Computed values

- CrPd3Au2 in P2/m, vanadium substitutional on Cr, 1/4 substitution: PBEsol cell parameter a 3.959 angstrom, cell parameter along the b axis 3.849 angstrom, cell parameter along the c axis 6.279 angstrom, mean dopant-site bond length (CN = 12) 2.740 angstrom, relative change in volume per atom -0.223 %
- Ca2Zn2S3O in Pmm2: HSE06@PBE calculated E_g 2.69 eV